According to HSE06+D3(BJ), 1T-platinum diselenide (space group P-3m1) (remark: doubtful: it relaxed to a cell whose proportions differ from the given one's by over 8%) has a near-Fermi-level density of states (DOS, window half-width ≈ 0.4 eV) of 0.180 states/eV per atom.
According to HSE06 hybrid DFT, a thin (110)-oriented layer of ZrAuGa (approximately 13 Å thick, with Al on the outermost Ga sites) has a computed energy gap of 0.00 eV.
At the DFT (PBEsol) level, a neutral Co antisite on the Pd site (Co_Pd) in Co3PdN (space group Pm-3m) (relative to the pure elements, supercell of 35 atoms) shows a formation energy E_f of 0.23 eV.
At the DFT (PBEsol) level, SrNa2S2 (space group P-3m1) shows an a-axis length of 4.407 Å, a unit-cell edge length c of 7.186 Å, a crystal density of 2.716 g/cm3, a mean nearest-neighbour distance of 2.798 Å and an average distance d_avg from S to the 7 nearest atoms of 2.884 Å.
According to LAK, neutral Ne at an interstitial site (Ne_i) in Mg3Pt3In2 (space group P63/mcm) (relative to the pure elements, supercell of 32 atoms) (remark: doubtful: it includes the strain energy of another functional's geometry) has a formation energy E_f of 1.37 eV.
According to PET-MAD-S 1.6 (machine-learned potential), Sr-site Hf (Hf_Sr) (next to 4 P and 3 Pt) in Sr4Pt3P (space group Pmm2) (1-in-16 replacement) has a ΔE_sub of 0.88 eV.
At the SG4 level, a neutral Ge-on-Rh antisite in SrPdRhGe2 (space group P4/nmm) (30-atom cell, from the pure elements) (remark: doubtful: it includes the strain energy of another functional's geometry) shows a formation energy E_f of 1.29 eV.
At the r2SCAN meta-GGA level, a neutral W monovacancy (V_W) (14-fold site) in W8Cr (space group I4/mmm) (27-atom simulation cell) shows a near-Fermi-level density of states (DOS, window half-width ≈ 0.4 eV) of 0.539 states/eV per atom.
At the r²SCAN+D3(BJ) level, a freestanding sheet of Sn4SSe7 (space group Cm) (2 layers thick) (remark: doubtful) shows a VBM depth below vacuum of 6.28 eV.
At the AM05 level, a (001) film of Ag8Cu (about 11 Å thick ({311} on the underlying cubic axes), with Hg for the outermost Ag) shows a near-Fermi-level density of states (DOS, window half-width ≈ 0.2 eV) of 0.268 states/eV per atom.
At the r2SCAN meta-GGA level, a (110)-oriented surface of EuHg (space group Pm-3m) (d_slab = 10.7 Å) shows a specific surface energy of 0.66 J/m2.
According to DFT (PBEsol), CaTaPd6 (space group P4/mmm) has a V/N of 15.7 Å³/atom.